According to DFT (r2SCAN), Al impurity at the Σ9 (114)[1-10] symmetric tilt grain boundary in face-centered cubic Cu (Γ = 1/1.08 atoms/nm²) (remark: this method missed its lab check) has a solute binding energy at the most stable site relative to a substitutional site in bulk Cu, negative if bound of -0.09 eV.